Relaxed structures from a DFT study of these cases:
- a 2-atom Pd cluster on bare wurtzite ZnO(10-10)
- a single Pd adatom on bare wurtzite ZnO(10-10)
- a 3-atom Pd cluster on bare wurtzite ZnO(10-10)
- a 4-atom Pd cluster on bare wurtzite ZnO(10-10)
- a 5-atom Pd cluster on bare wurtzite ZnO(10-10)
- a 6-atom Pd cluster on bare wurtzite ZnO(10-10)

They can include metastable forms and reference structures, such as a clean host or a free molecule. Learned potentials proposed many of the starting structures, and made any amorphous part.

A slab (O64Pd6Zn64), relaxed in rev-vdW-DF2 with the first 64 atoms held:
134
Lattice="12.9027 0 0 0 10.3924 0 0 0 27.8" pbc="T T F"
O 1.607 1.972 2
O 4.833 1.972 2
O 8.059 1.972 2
O 11.284 1.972 2
O 1.607 7.168 2
O 4.833 7.168 2
O 8.059 7.168 2
O 11.284 7.168 2
Zn 1.607 0.163 2.344
Zn 4.833 0.163 2.344
Zn 8.059 0.163 2.344
Zn 11.284 0.163 2.344
Zn 1.607 5.359 2.344
Zn 4.833 5.359 2.344
Zn 8.059 5.359 2.344
Zn 11.284 5.359 2.344
Zn 3.22 2.578 2.815
Zn 6.446 2.578 2.815
Zn 9.671 2.578 2.815
Zn 12.897 2.578 2.815
Zn 3.22 7.774 2.815
Zn 6.446 7.774 2.815
Zn 9.671 7.774 2.815
Zn 12.897 7.774 2.815
O 3.22 4.541 2.964
O 6.446 4.541 2.964
O 9.671 4.541 2.964
O 12.897 4.541 2.964
O 3.22 9.737 2.964
O 6.446 9.737 2.964
O 9.671 9.737 2.964
O 12.897 9.737 2.964
O 3.22 1.941 4.765
O 6.446 1.941 4.765
O 9.671 1.941 4.765
O 12.897 1.941 4.765
O 3.22 7.137 4.765
O 6.446 7.137 4.765
O 9.671 7.137 4.765
O 12.897 7.137 4.765
Zn 3.22 5.179 4.878
Zn 6.446 5.179 4.878
Zn 9.671 5.179 4.878
Zn 12.897 5.179 4.878
Zn 3.22 10.376 4.878
Zn 6.446 10.376 4.878
Zn 9.671 10.376 4.878
Zn 12.897 10.376 4.878
Zn 1.607 2.556 5.675
Zn 4.833 2.556 5.675
Zn 8.059 2.556 5.675
Zn 11.284 2.556 5.675
Zn 1.607 7.752 5.675
Zn 4.833 7.752 5.675
Zn 8.059 7.752 5.675
Zn 11.284 7.752 5.675
O 1.607 4.53 5.758
O 4.833 4.53 5.758
O 8.059 4.53 5.758
O 11.284 4.53 5.758
O 1.607 9.726 5.758
O 4.833 9.726 5.758
O 8.059 9.726 5.758
O 11.284 9.726 5.758
O 1.607 1.923 7.54
O 4.854 1.926 7.57
O 8.059 1.947 7.625
O 11.263 1.926 7.57
Zn 1.607 5.162 7.643
Zn 4.875 5.157 7.646
Zn 11.241 5.157 7.646
O 1.607 7.145 7.586
O 4.833 7.146 7.595
O 8.059 7.125 7.597
O 11.284 7.146 7.595
Zn 8.059 5.124 7.684
Zn 1.607 10.348 7.663
Zn 4.837 10.344 7.671
Zn 11.28 10.344 7.671
Zn 8.059 10.356 7.681
Zn 3.219 2.571 8.474
Zn 12.898 2.571 8.475
O 3.236 4.552 8.538
O 12.881 4.552 8.538
Zn 0.006 7.746 8.538
Zn 3.208 7.746 8.538
Zn 6.447 7.748 8.533
Zn 9.669 7.748 8.533
Zn 6.42 2.553 8.587
Zn 9.697 2.552 8.587
O 6.446 4.537 8.643
O 9.671 4.537 8.643
O 3.218 9.719 8.634
O 12.899 9.719 8.634
O 6.44 9.729 8.659
O 9.677 9.729 8.659
O 0.043 1.934 10.308
O 3.17 1.934 10.308
Zn 3.356 5.107 10.444
Zn 12.761 5.107 10.444
O 6.388 1.947 10.519
O 9.729 1.947 10.519
O 3.228 7.114 10.457
O 6.435 7.094 10.474
O 9.682 7.094 10.474
O 12.888 7.114 10.457
Zn 0.035 10.371 10.528
Zn 3.179 10.371 10.528
Zn 6.434 5.077 10.632
Zn 9.683 5.077 10.632
Zn 6.467 10.38 10.598
Zn 9.649 10.38 10.598
Zn 8.058 2.699 11.146
Zn 8.058 7.897 11.128
O 1.607 4.615 11.188
Zn 4.828 7.862 11.179
Zn 11.289 7.862 11.179
Zn 1.607 2.611 11.373
Zn 4.684 2.576 11.476
Zn 11.432 2.576 11.476
O 4.819 4.485 11.481
O 8.058 4.535 11.492
O 11.298 4.486 11.481
Zn 1.607 7.569 11.47
O 1.607 9.534 11.505
O 4.827 9.72 11.523
O 8.058 9.726 11.478
O 11.29 9.72 11.523
Pd 1.607 0.642 12.976
Pd 4.137 0.656 13.063
Pd 11.98 0.656 13.063
Pd 1.607 5.31 13.055
Pd 0.239 2.928 13.583
Pd 2.975 2.929 13.582

A slab (O64Pd6Zn64), relaxed in PBEsol with the first 64 atoms held:
134
Lattice="12.9027 0 0 0 10.3924 0 0 0 27.8" pbc="T T F"
O 1.607 1.972 2
O 4.833 1.972 2
O 8.059 1.972 2
O 11.284 1.972 2
O 1.607 7.168 2
O 4.833 7.168 2
O 8.059 7.168 2
O 11.284 7.168 2
Zn 1.607 0.163 2.344
Zn 4.833 0.163 2.344
Zn 8.059 0.163 2.344
Zn 11.284 0.163 2.344
Zn 1.607 5.359 2.344
Zn 4.833 5.359 2.344
Zn 8.059 5.359 2.344
Zn 11.284 5.359 2.344
Zn 3.22 2.578 2.815
Zn 6.446 2.578 2.815
Zn 9.671 2.578 2.815
Zn 12.897 2.578 2.815
Zn 3.22 7.774 2.815
Zn 6.446 7.774 2.815
Zn 9.671 7.774 2.815
Zn 12.897 7.774 2.815
O 3.22 4.541 2.964
O 6.446 4.541 2.964
O 9.671 4.541 2.964
O 12.897 4.541 2.964
O 3.22 9.737 2.964
O 6.446 9.737 2.964
O 9.671 9.737 2.964
O 12.897 9.737 2.964
O 3.22 1.941 4.765
O 6.446 1.941 4.765
O 9.671 1.941 4.765
O 12.897 1.941 4.765
O 3.22 7.137 4.765
O 6.446 7.137 4.765
O 9.671 7.137 4.765
O 12.897 7.137 4.765
Zn 3.22 5.179 4.878
Zn 6.446 5.179 4.878
Zn 9.671 5.179 4.878
Zn 12.897 5.179 4.878
Zn 3.22 10.376 4.878
Zn 6.446 10.376 4.878
Zn 9.671 10.376 4.878
Zn 12.897 10.376 4.878
Zn 1.607 2.556 5.675
Zn 4.833 2.556 5.675
Zn 8.059 2.556 5.675
Zn 11.284 2.556 5.675
Zn 1.607 7.752 5.675
Zn 4.833 7.752 5.675
Zn 8.059 7.752 5.675
Zn 11.284 7.752 5.675
O 1.607 4.53 5.758
O 4.833 4.53 5.758
O 8.059 4.53 5.758
O 11.284 4.53 5.758
O 1.607 9.726 5.758
O 4.833 9.726 5.758
O 8.059 9.726 5.758
O 11.284 9.726 5.758
O 8.022 1.931 7.545
O 11.286 1.916 7.518
O 1.614 1.933 7.555
O 4.814 1.943 7.597
Zn 1.649 5.152 7.636
Zn 8.019 5.155 7.63
Zn 11.293 5.166 7.632
O 1.637 7.132 7.561
O 4.838 7.121 7.58
O 8.033 7.131 7.56
O 11.289 7.145 7.575
Zn 1.623 10.363 7.636
Zn 8.037 10.361 7.636
Zn 11.286 10.351 7.64
Zn 4.846 5.13 7.671
Zn 4.829 10.361 7.657
Zn 9.672 2.604 8.388
Zn 12.883 2.611 8.424
Zn 0.022 7.746 8.448
Zn 9.652 7.744 8.44
Zn 3.179 2.566 8.536
Zn 6.449 2.577 8.503
O 0.015 4.571 8.509
O 9.655 4.566 8.495
Zn 3.232 7.763 8.481
Zn 6.441 7.753 8.491
O 9.653 9.702 8.538
O 3.232 4.535 8.593
O 6.459 4.544 8.627
O 0.011 9.708 8.553
O 3.215 9.732 8.613
O 6.446 9.723 8.608
O 9.674 1.942 10.19
O 12.809 1.973 10.242
Zn 0.004 0.044 10.407
Zn 9.664 0.026 10.395
O 6.424 1.943 10.41
Zn 9.639 5.067 10.426
O 0.071 7.081 10.366
O 3.205 7.098 10.407
O 6.489 7.094 10.426
O 9.6 7.091 10.365
Zn 3.253 0.007 10.538
O 3.139 1.95 10.456
Zn 0.045 5.052 10.469
Zn 6.388 10.386 10.524
Zn 3.195 5.095 10.563
Zn 6.531 5.09 10.613
Zn 11.291 7.692 10.939
Zn 4.783 2.767 10.992
Zn 1.621 7.937 11.042
Zn 4.842 7.886 10.992
Zn 8.061 7.97 11.046
O 11.284 4.605 11.245
O 11.284 9.57 11.161
Zn 8.103 2.504 11.27
Zn 11.215 2.638 11.286
Zn 1.422 2.591 11.375
O 1.601 4.47 11.387
O 4.857 4.577 11.367
O 4.824 9.696 11.375
O 1.606 9.768 11.444
O 8.053 9.804 11.435
O 8.145 4.446 11.466
Pd 11.217 0.439 12.783
Pd 0.804 0.695 12.922
Pd 8.743 0.717 13.003
Pd 9.558 3.35 13.105
Pd 12.337 2.794 13.556
Pd 10.379 1.645 14.818

A slab (O64Pd6Zn64), relaxed in rev-vdW-DF2 with the first 64 atoms held:
134
Lattice="12.9027 0 0 0 10.3924 0 0 0 27.8" pbc="T T F"
O 1.607 1.972 2
O 4.833 1.972 2
O 8.059 1.972 2
O 11.284 1.972 2
O 1.607 7.168 2
O 4.833 7.168 2
O 8.059 7.168 2
O 11.284 7.168 2
Zn 1.607 0.163 2.344
Zn 4.833 0.163 2.344
Zn 8.059 0.163 2.344
Zn 11.284 0.163 2.344
Zn 1.607 5.359 2.344
Zn 4.833 5.359 2.344
Zn 8.059 5.359 2.344
Zn 11.284 5.359 2.344
Zn 3.22 2.578 2.815
Zn 6.446 2.578 2.815
Zn 9.671 2.578 2.815
Zn 12.897 2.578 2.815
Zn 3.22 7.774 2.815
Zn 6.446 7.774 2.815
Zn 9.671 7.774 2.815
Zn 12.897 7.774 2.815
O 3.22 4.541 2.964
O 6.446 4.541 2.964
O 9.671 4.541 2.964
O 12.897 4.541 2.964
O 3.22 9.737 2.964
O 6.446 9.737 2.964
O 9.671 9.737 2.964
O 12.897 9.737 2.964
O 3.22 1.941 4.765
O 6.446 1.941 4.765
O 9.671 1.941 4.765
O 12.897 1.941 4.765
O 3.22 7.137 4.765
O 6.446 7.137 4.765
O 9.671 7.137 4.765
O 12.897 7.137 4.765
Zn 3.22 5.179 4.878
Zn 6.446 5.179 4.878
Zn 9.671 5.179 4.878
Zn 12.897 5.179 4.878
Zn 3.22 10.376 4.878
Zn 6.446 10.376 4.878
Zn 9.671 10.376 4.878
Zn 12.897 10.376 4.878
Zn 1.607 2.556 5.675
Zn 4.833 2.556 5.675
Zn 8.059 2.556 5.675
Zn 11.284 2.556 5.675
Zn 1.607 7.752 5.675
Zn 4.833 7.752 5.675
Zn 8.059 7.752 5.675
Zn 11.284 7.752 5.675
O 1.607 4.53 5.758
O 4.833 4.53 5.758
O 8.059 4.53 5.758
O 11.284 4.53 5.758
O 1.607 9.726 5.758
O 4.833 9.726 5.758
O 8.059 9.726 5.758
O 11.284 9.726 5.758
O 11.286 1.922 7.546
O 1.613 1.937 7.581
O 4.818 1.946 7.621
O 8.028 1.935 7.572
O 1.635 7.133 7.582
O 4.837 7.124 7.6
O 8.033 7.133 7.581
O 11.288 7.144 7.593
Zn 1.645 5.141 7.662
Zn 4.842 5.123 7.694
Zn 8.018 5.145 7.655
Zn 11.293 5.154 7.654
Zn 11.287 10.346 7.66
Zn 1.626 10.356 7.659
Zn 4.83 10.355 7.682
Zn 8.035 10.354 7.659
Zn 9.674 2.584 8.47
Zn 12.881 2.592 8.5
O 9.656 4.561 8.547
Zn 0.018 7.734 8.503
Zn 3.23 7.75 8.538
Zn 6.441 7.742 8.546
Zn 9.653 7.734 8.494
Zn 3.184 2.556 8.592
Zn 6.454 2.566 8.569
O 0.012 4.567 8.57
O 0.01 9.71 8.601
O 9.655 9.705 8.587
O 3.229 4.538 8.652
O 6.453 4.546 8.679
O 3.216 9.732 8.668
O 6.445 9.726 8.664
O 9.682 1.947 10.3
O 12.813 1.971 10.345
O 0.064 7.082 10.436
O 9.604 7.093 10.431
Zn 0.002 0.029 10.472
Zn 9.664 0.016 10.46
O 3.145 1.949 10.528
O 6.44 1.946 10.495
Zn 0.036 5.043 10.543
Zn 9.634 5.056 10.49
O 3.207 7.101 10.481
O 6.479 7.1 10.496
Zn 3.192 5.087 10.64
Zn 3.251 10.386 10.609
Zn 6.397 10.378 10.6
Zn 6.515 5.086 10.683
Zn 11.288 7.676 11.087
Zn 4.839 7.875 11.14
Zn 4.793 2.737 11.15
Zn 1.615 7.905 11.182
Zn 8.062 7.934 11.185
O 11.283 9.575 11.271
Zn 8.114 2.517 11.419
Zn 11.228 2.635 11.437
O 11.274 4.613 11.361
Zn 1.439 2.585 11.494
O 1.595 4.478 11.5
O 4.848 4.569 11.488
O 4.827 9.706 11.491
O 1.596 9.76 11.539
O 8.065 9.79 11.533
O 8.133 4.47 11.553
Pd 11.22 0.412 12.946
Pd 0.84 0.683 13.075
Pd 8.716 0.696 13.157
Pd 9.587 3.357 13.294
Pd 12.353 2.787 13.762
Pd 10.38 1.599 15.022
